Task: estimate the DFT-r2SCAN result for an O atom (bonded to 3 In and 1 Zn; 3.82 Å from the defect) at interstitial H (charge -1; as H on metal; nearest metals Zn at 1.6 Å, Zn at 1.8 Å, Ga at 2.6 Å, Zn at 2.7 Å and In at 3.2 Å) in InGaZnO<sub>4</sub> in the amorphous phase (remark: not checked against measurements; a learned potential made the glass; usually not the lowest form at this charge; without the cell's charged background, about 0.2 eV higher per unit of positive charge; with the core hole its sign may differ).
Answer: initial-state O 1s binding-energy shift (relative to its element's mean in the defect-free film) 0.04 eV and initial-state O 1s binding-energy shift (relative to the same atom without the defect) -0.08 eV